Cu8GaGe2 in Immm, No. 71 was studied in r²SCAN, where its magnitude of C_Q(Ge) equals 24.0 MHz and its highest zero-field quadrupole resonance frequency of the Ge nuclei equals 3.92 MHz. Within r²SCAN, AgSSe2Y4 in P2/m, No. 10 is found to have a 4d orbital population per Ag atom (occupied states) of 9.7, an occupied Ag 4d band centre relative to E_F of -5.68 eV, a 4d orbital population per Y atom (occupied states) of 2.2, an occupied Y 4d band centre relative to E_F of -2.96 eV, a 4p orbital population per Se atom (occupied states) of 4.6 and an occupied Se 4p band centre relative to E_F of -4.84 eV. O6SbTiY in P-31c, No. 163 was studied in r²SCAN, where its 4d orbital population per Y atom (occupied states) equals 1.0, its DOS-weighted average of E − E_VBM over occupied Y 4d states equals -2.50 eV, its 3d orbital population per Ti atom (occupied states) equals 1.9, its DOS-weighted average of E − E_VBM over occupied Ti 3d states equals -2.77 eV, its 5s orbital population per Sb atom (occupied states) equals 0.6 and its DOS-weighted average of E − E_VBM over occupied Sb 5s states equals -7.24 eV. CHf4NZn2 in P-3m1, No. 164 was studied in r²SCAN, where its bulk resistivity times mean free path along the axis where the product is largest equals 57.8 ×10⁻¹⁶ Ω m².